First-principles data

elementary step CoH(PF<sub>2</sub>)(PF<sub>3</sub>)<sub>2</sub>* → CoH(PF<sub>3</sub>)<sub>2</sub>* + PF<sub>2</sub>* on CoAl(110) with mixed Al/Co termination; rev-vdW-DF2 (remark: the program warned about an electronic state); Co-P bond length in the transition state (breaking bond): 3.66 angstrom; absolute value of the transition-state imaginary frequency, frozen slab: 45 cm⁻¹; total net Bader charge of the adsorbed species in the TS geometry: -1.24 e; ZPE correction to the forward barrier: -0.03 eV